First-principles data

According to DFT-HSE06, LaNiO4 (space group P-1) (-1% uniaxial strain along [001]) has an average volume per atom of 13 Å³ per atom.
According to DFT-r2SCAN, B2Al2PSb2As (space group C2) has a calculated E_gap of 0.5 eV.
According to DFT-r2SCAN, ZrSe2 (space group Pnma) has an average volume per atom of 21 Å³ per atom.
According to DFT-PBEsol, wurtzite-derived Mg2SbN3 (space group Cmc21) ([001] axis strained uniaxially by -2.4%) has an average volume per atom of 13 Å³ per atom.
At the DFT-r2SCAN level, stannite-type Cu2CdSnSe4 (biaxially strained by -1.2% in the (100) plane) shows a strain energy of 1.337 meV atom⁻¹ and an average in-plane stress (tensile positive) of -0.741 GPa.
At the DFT-PBEsol level, LiScSnPbO6 (space group R3) shows a θ_D^el of 440.4 K.
At the RPA@r2SCAN level, CaCuB (space group P-6m2) shows a formation energy from the elements of 0.2 eV/atom.
At the MS2 level, SrCaSeTe (space group R3m) (remark: doubtful: it includes the strain energy of another functional's geometry) shows a formation energy from the elements of -2.0 eV/atom.
According to TM, CaInSeS (space group R3m) has a formation energy from the elements of -1.2 eV/atom.
At the DFT-PBEsol level, PtAu5 (space group Cmmm) (biaxially strained by -3.6% in the (100) plane) shows an average volume per atom of 16 Å³ per atom.
According to DFT-PBEsol, Y3Rh2Ag (space group P4/mmm) (in the Sc3Rh2Ag lattice) has an electron-phonon resistivity at 300 K of 15 μΩ-cm.
At the DFT-PBEsol level, MgCu2SnTe4 (space group I-42m) shows a single-crystal elastic constant C44 of 23.57 GPa, a Poisson's ratio (Hill) of 0.338, a polycrystalline longitudinal sound velocity of 3.635 km s⁻¹, an isotropic aggregate V_S of 1.799 km s⁻¹ and a θ_D^el of 194.9 K.